cubic diamond (C), substitutional Pd impurity (Pd$_\text{C}$)
functional: DD-RSH-CAM
remark: less sure for a partly filled d or f shell; a charge may not be stable
charge-state transition level (1−/2−) referenced to the VBM: 5.34 eV
charge-state transition level (1−/2−) under the CBM: 0.22 eV

2H-WS$_2$ (P6$_3$/mmc), C incorporated on the S sublattice (C$_\text{S}$)
functional: HSE06
charge-state transition level (0/1−) referenced to the VBM: 0.61 eV
charge-state transition level (0/1−) under the CBM: 0.98 eV

free-standing 2H-WSe$_2$ monolayer with Ni at the W site
functional: r2SCAN+rVV10+SOC
remark: such values missed their lab check
charge-state transition level (1+/0) referenced to the VBM: -0.13 eV
charge-state transition level (1+/0) under the CBM: 1.55 eV
(+1/0) transition level referenced to vacuum: -5.22 eV
charge-state transition level (0/1−) referenced to the VBM: 0.88 eV
charge-state transition level (0/1−) under the CBM: 0.53 eV
(0/-1) transition level referenced to vacuum: -4.21 eV

4H-SiC (P63mc), Be on C's site, on the quasi-cubic site of C, net spin 0 μB at charge +4 and 1 μB at charge +3
functional: HISS
remark: it has rearranged away from the named sites; an unsure charge correction; this method missed its lab check
charge-state transition level (4+/3+) referenced to the VBM: 1.07 eV
charge-state transition level (4+/3+) under the CBM: 2.61 eV